First-principles data

CsPo(11-20) surface in P6_3/mmc, hexagonal, 12.4 Å thick by PET-MAD-S 1.6 (machine-learned potential) => surface energy 0.2 J/m²
GaAl2C(10-10) surface in P6_3/mmc, hexagonal, 10.6 Å thick by GAM (remark: doubtful: it includes the strain energy of another functional's geometry) => surface energy 1.9 J/m²
Ru5Pt2(010) surface in Immm, orthorhombic, 5.7 Å thick by r2SCAN meta-GGA => surface energy 2.9 J/m²
K2TlVSe4(001) surface in I-42m, tetragonal, 7.6 Å thick by HSE12 (remark: doubtful: it includes the strain energy of another functional's geometry) => surface energy 0.1 J/m²
Y2NiZn in Fm-3m, (110) surface, 7.3 Å film by DFT (PBEsol) => surface energy 1.2 J/m²
Na2IrO4 in C2/m, (001) surface, 10.4 Å film by r2SCAN meta-GGA => surface energy 0.4 J/m²
MgZrNi2Bi2(110) surface in I-42d, tetragonal, 6.6 Å thick by PET-OMat-S (machine-learned potential) => surface energy 1.1 J/m²
V5Al(100) surface in Cmmm, orthorhombic, 6.4 Å thick by HSE06 hybrid DFT (remark: doubtful: it includes the strain energy of another functional's geometry) => surface energy 2.8 J/m²